Simulation summary

Ir₃Te₂ (R32, #155); SCAN; mean atomic volume 19 A^3/atom